Computed values

| formula | symmetry | system | method | remark | log₁₀ cv for 50% P trapping at 100 °C (cv in vacancies per host atom) | log₁₀ cv for 50% P trapping at 400 °C (cv in vacancies per host atom) | log₁₀ cv for 50% P trapping at 800 °C (cv in vacancies per host atom) |
|---|---|---|---|---|---|---|---|
| NiSi (nickel silicide) | Pnma | P at a vacancy trap on the Si sublattice | r2SCAN+rVV10 on rescaled r2SCAN geometries | not checked against measurements | -60.5 | -33.7 | -21.3 |
| CuAl₂ intermetallic | I4/mcm | P at a vacancy trap on the Al sublattice | DFT (r2SCAN) | not checked against measurements | -26.2 | -14.7 | -9.3 |